Task: estimate the SOGGA result for VRuPtAu in #47 (biaxially strained by -1.5% in the (100) plane).
Answer: electronic density of states near the Fermi level (within about 0.2 eV) 0.988 states/eV per atom, Fermi-surface average of vF 2.753 10⁵ m/s, spin polarization near the Fermi level 48.67 %, maximum local spin moment 0.833 μB, E_strain 7.959 meV atom⁻¹ and half-trace of the in-plane stress tensor (compression negative) -5.997 GPa

Task: estimate the PBEsol result for CoAl4 in #139.
Answer: e-ph resistivity at 300 K (I ∥ ab) 7.580 uOhm cm, phonon-limited resistivity along the c axis at 300 K 10.86 uOhm cm, e-ph coupling constant 0.329 and mean free path of electrons at 300 K 12.60 nm

Task: estimate the PET-OMAD-S (machine-learned potential) result for BaAu2P2 in #139 (remark: without LO-TO splitting).
Answer: ω_max(Γ) 325 cm-1

Task: estimate the LDA result for CdInPS in #160 (under uniaxial strain of +1.2% in the [0001] direction).
Answer: computed VBM–CBM gap 0.40 eV